DFT-r2SCAN predicts that Ba6SrCa2 (space group Fmmm) has a number of electrons in occupied 5p states per Ba atom of 6.0 and a band center ε_5p − E_F of occupied Ba states of -14.72 eV. r2SCAN+U predicts that Ba2CaCoFe2F14 (space group C2/c) has a shortest Fe–F bond length of 1.91 Å, a shortest Co–F bond length of 1.98 Å, a shortest Ca–F bond length of 2.23 Å and a shortest Ba–F bond length of 2.66 Å. DFT-r2SCAN predicts that ZrGaSn (space group Cmcm) has a shear modulus μ of 63.2 GPa, a Young modulus of 156 GPa, a negative ratio of transverse to axial strain of 0.23, a density ρ of 7.50 g cm⁻³, an incompressibility K of 95.6 GPa and an elastic anisotropy index Aᵁ of 0.60. DFT-r2SCAN predicts that Zr2Co2Sn (space group Cmmm) has a DOS at E_F with SOC of 0.65 per eV per atom. DFT-r2SCAN gives Ta4NbB6 (space group Cmmm) a mean atoms-in-molecules (AIM) charge on Ta of 1.16 e, a mean atoms-in-molecules (AIM) charge on Nb of 1.43 e and a mean atoms-in-molecules (AIM) charge on B of -1.01 e. DFT-r2SCAN gives NiCu8Au2 (space group C2/m) (remark: metallic, and in good metals electrons carry most of the heat) a K/μ of 3.69, a speed of sound (longitudinal) of 4.39 km s⁻¹, a transverse wave speed c_T of 1.96 km s⁻¹, a mean acoustic wave velocity of 2.21 km s⁻¹, a Debye temperature T_D of 283 K and a κ_L,min of 0.86 W m⁻¹ K⁻¹. DFT-r2SCAN predicts that Pd3Bi2Se2 (space group I2_13) has a number of electrons in occupied 4d states per Pd atom of 9.2, a band center ε_4d − E_F of occupied Pd states of -3.33 eV, a number of electrons in occupied 6s states per Bi atom of 1.9, a band center ε_6s − E_F of occupied Bi states of -11.16 eV, a number of electrons in occupied 6p states per Bi atom of 2.9 and a band center ε_6p − E_F of occupied Bi states of -3.36 eV. r2SCAN+rVV10 gives La8Sb3AsTe4 (space group R-3m) a band center ε_5s − E_F of occupied Te states of -12.03 eV, a number of electrons in occupied 5p states per Te atom of 4.4 and a band center ε_5p − E_F of occupied Te states of -3.78 eV.